Computed values

## initially unpassivated ruthenium (10$\bar{1}$0) surface with sulfur adsorbed to an areal density of 2.2 atoms/nm², removal of one surface atom as Ru(g), periodic surface cell, 0.92 nm² in area
RPBE//r2SCAN+rVV10 results
remark: not checked against measurements; an upper bound; r2SCAN+rVV10's magnetism here may be an artefact
removal energy of the most easily removed site found, with surface species providing any ligands: 6.74 eV

## fluorinated anatase TiO$_2$(001) slab with 4.7 terminal F nm⁻², in which 4.7 O nm⁻² have been exchanged, each for 2 F, removal of one surface atom as TiF4(g), periodic surface cell, 1.28 nm² in area
rev-vdW-DF2//r2SCAN+rVV10 results
remark: not checked against measurements; a rebuilt layer, which a real surface needn't reach; an upper bound
removal energy of the most easily removed site found, with surface species providing any ligands: 3.05 eV

## Si$_{0.5}$Ge$_{0.5}$(100) p(2×2) buckled-dimer surface with 8.2 H atoms nm⁻² adsorbed on the initially clean surface, removal of one surface atom as GeH4(g), periodic surface cell, 1.23 nm² in area
r2SCAN+rVV10 results
remark: not checked against measurements; a rebuilt layer, which a real surface needn't reach; an upper bound; one random arrangement of the alloy
removal energy of the most easily removed site found, with surface species providing any ligands: 4.41 eV

## Ge(110)-H surface with 8.8 nm⁻² of additional adsorbed H on top of one H per top Ge atom, removal of one surface atom as GeH4(g), periodic surface cell, 1.36 nm² in area
rev-vdW-DF2//r2SCAN+rVV10 results
remark: not checked against measurements; a rebuilt layer, which a real surface needn't reach; an upper bound
removal energy of the most easily removed site found, with surface species providing any ligands: 1.06 eV

## Si(111)-F surface with 6.9 nm⁻² of additional adsorbed F on top of one F per top Si atom, removal of one surface atom as SiF2(g), periodic surface cell, 1.15 nm² in area
HSE06//r2SCAN+rVV10 results
remark: not checked against measurements; a rebuilt layer, which a real surface needn't reach; an upper bound
removal energy of the most easily removed site found, with surface species providing any ligands: 1.67 eV

## initially bare Ag(111), after adsorbing 13.9 Br per nm², removal of one surface atom as Ag(g), 0.86 nm² cell
rev-vdW-DF2//r2SCAN+rVV10 results
remark: not checked against measurements; a rebuilt layer, which a real surface needn't reach; an upper bound
removal energy of the most easily removed site found, with surface species providing any ligands: 2.67 eV

## initially bare Nb(110), after adsorbing 4.3 O per nm², removal of one surface atom as Nb(g), 0.92 nm² cell
RPBE//r2SCAN+rVV10 results
remark: not checked against measurements; an upper bound
removal energy of the most easily removed site found, with surface species providing any ligands: 7.08 eV

## O adsorbed on clean cubic TaN(100), coverage 20.8 nm⁻², removal of one surface atom as TaO2(g), periodic surface cell, 0.77 nm² in area
r2SCAN+rVV10 results
remark: not checked against measurements; a rebuilt layer, which a real surface needn't reach; an upper bound; r2SCAN+rVV10's magnetism here may be an artefact; the slab may be too thin; the starting surface has a lower form
removal energy of the most easily removed site found, with surface species providing any ligands: 9.67 eV

## diamond(111), with one H on each top C atom, after adsorbing 18.3 O per nm², removal of one surface atom as CO2(g), periodic surface cell, 0.88 nm² in area
r2SCAN+rVV10 results
remark: not checked against measurements; an upper bound
removal energy of the most easily removed site found, with surface species providing any ligands: 2.28 eV

## 7.5 HCl nm⁻² on initially bare 4H-SiC(11$\bar{2}$0), removal of one surface atom as SiCl4(g), periodic surface cell, 1.07 nm² in area
HSE06//r2SCAN+rVV10 results
remark: not checked against measurements; an upper bound
removal energy of the most easily removed site found, with surface species providing any ligands: 8.66 eV

## initially bare tetragonal SrTiO3(001), SrO-ended, after adsorbing 14.9 HCl per nm², removal of one surface atom as TiCl4(g), 1.21 nm² cell
HSE06//r2SCAN+rVV10 results
remark: not checked against measurements; a lower structure may exist; a rebuilt layer, which a real surface needn't reach; an upper bound
removal energy of the most easily removed site found, with surface species providing any ligands: 4.72 eV

## initially unpassivated palladium (111) surface with chlorine adsorbed to an areal density of 7.6 atoms/nm², removal of one surface atom as PdCl2(g), periodic surface cell, 0.79 nm² in area
r2SCAN+rVV10 results
remark: not checked against measurements; an upper bound; its electronic state is in doubt; r2SCAN+rVV10's magnetism here may be an artefact
removal energy of the most easily removed site found, with surface species providing any ligands: 3.76 eV